First-principles data

B1 lead(II) selenide by r2SCAN, of the electrons alone -> refractive index 4.193, birefringence 0.000 [measured: refractive index = 4.59 (at 3000 nm, average of several specimens, reflection)]
PbZnS2 (space group Pnma) by r2SCAN, of the electrons alone, at long wavelengths -> refractive index 2.712, birefringence 0.079
Ba8CaTe3O18 (space group P21/c) by r2SCAN, of the electrons alone, at long wavelengths -> refractive index 1.940, birefringence 0.021
LiRaCl3 (space group P4/mbm) by r2SCAN, of the electrons alone, at long wavelengths -> refractive index 1.769, birefringence 0.012
ZnAl2O4 spinel (space group Fd-3m) by r2SCAN, of the electrons alone, at long wavelengths -> refractive index 1.795, birefringence 0.000 [measured: refractive index = 1.78 (single crystal, at 589 nm, 298 K)]
sodium tetratungstate (Na2W4O13) (space group C2) by r2SCAN, of the electrons alone, at long wavelengths -> refractive index 2.009, birefringence 0.350
magnesium dithiocyanate (Mg(SCN)2) (space group P21/c) by r2SCAN, of the electrons alone, at long wavelengths -> refractive index 1.832, birefringence 0.517
CaCo2PtO6 (space group Cmcm) by r2SCAN, of the electrons alone, at long wavelengths -> refractive index 2.348, birefringence 0.778
Th(UO2)6(SO4)8 (space group Fm-3) by r2SCAN, of the electrons alone, at long wavelengths -> refractive index 1.521, birefringence 0.000
Ca3WO6 (space group P21/c) by HSE06, of the electrons alone, at long wavelengths -> refractive index 1.948, birefringence 0.033
zinc tetracyanonickelate(II) (ZnNi(CN)4) (space group I-4m2) by r2SCAN, of the electrons alone, at long wavelengths -> refractive index 1.675, birefringence 0.295
KZnAs (space group P63/mmc) by r2SCAN, of the electrons alone -> refractive index 2.891
CsNbMoO6 (space group P41) by r2SCAN, of the electrons alone, at long wavelengths -> refractive index 2.148, birefringence 0.125
sulvanite (Cu3VS4) by r2SCAN, of the electrons alone, at long wavelengths -> refractive index 2.613, birefringence 0.000
NaAuS2 (space group P4/mbm) by r2SCAN, of the electrons alone, at long wavelengths -> refractive index 2.649, birefringence 1.033
disodium metasilicate (Na2SiO3) (space group Cmc21) by r2SCAN, of the electrons alone, at long wavelengths -> refractive index 1.526, birefringence 0.014 [measured: refractive index = 1.52 (298 K, solid)]